Computed values

We ran r2SCAN+U on MgCo2O4 (Fd-3m) and found that its frequency of the highest polar LO mode is 748 cm⁻¹.

We ran r2SCAN+rVV10 on Sr5CaTe6 (C2/m) and found that its calculated minimum direct band gap with spin-orbit coupling is 2.46 eV.

When Cs2CoSe2 (Ibam) is calculated with HSE06, the clamped-ion dielectric permittivity ε(∞) is 4.20, the refraction index is 2.05, the n_max − n_min is 0.241, the below-bandgap Fresnel reflectance is 0.118 and the optical polarizability is 21.1 Å³ per formula unit.

We ran r²SCAN on YInTeS (R3m) and found that its n (E ⊥ c) is 2.977 and its refractive index for light polarized along the c axis is 3.197.

When free carriers (electrons) in Ti2TeSe6 (C2/m) is calculated with HSE06 + SOC, the S (900 K, doping 1e+18 cm⁻³) is 42 μV/K, the S (900 K, doping 1e+19 cm⁻³) is -47 μV/K, the S (900 K, doping 1e+20 cm⁻³) is -311 μV/K and the S (900 K, doping 1e+21 cm⁻³) is -173 μV/K.

We ran r2SCAN+U+rVV10 and HSE06 on CoO2 (C2/m) and found that its clamped-ion dielectric permittivity ε(∞) is 8.23, its phonon contribution to the static permittivity is 3.44, its refraction index is 2.87, its n_max − n_min is 1.484, its below-bandgap Fresnel reflectance is 0.233 and its optical polarizability is 5.02 Å³ per formula unit.

We ran r²SCAN on Np(PO4)F (P2_1/c) and found that its mean vibrational wavenumber of the Np sublattice is 131 cm⁻¹, its mean vibrational wavenumber of the P sublattice is 644 cm⁻¹, its mean vibrational wavenumber of the O sublattice is 489 cm⁻¹ and its mean vibrational wavenumber of the F sublattice is 245 cm⁻¹.

We ran r2SCAN+U and HSE06 on Ba2NiTe4O10Cl2 (P-1) and found that its frequency of the highest polar LO mode is 774 cm⁻¹.

We ran HSE06 + SOC on electrons in Ba5SeS4 (Immm) and found that its maximum power factor per unit relaxation time (PF/τ) at room temperature is 9.7 ×10¹⁰ W/(m K² s), its maximum power factor per unit relaxation time (PF/τ) at 600 K is 28 ×10¹⁰ W/(m K² s) and its maximum power factor per unit relaxation time (PF/τ) at 900 K is 52 ×10¹⁰ W/(m K² s).

We ran HSE06 + SOC on free carriers (electrons) in InGa4Sb5 (R3m) and found that its S (300 K, doping 1e+18 cm⁻³) is -100 μV/K, its S (300 K, doping 1e+19 cm⁻³) is -85 μV/K and its S (300 K, doping 1e+20 cm⁻³) is -64 μV/K.

When Ba2CePtO6 (Fm-3m) is calculated with r²SCAN, the per-axis rms displacement of Ba atoms from equilibrium at 0 K is 0.038 Å, the per-axis rms displacement of Ce atoms from equilibrium at 0 K is 0.029 Å, the per-axis rms displacement of Pt atoms from equilibrium at 0 K is 0.025 Å and the per-axis rms displacement of O atoms from equilibrium at 0 K is 0.062 Å.

When Ca2Bi2O7 (Imma) is calculated with r²SCAN, the average volume per atom is 14.1 Å3/atom.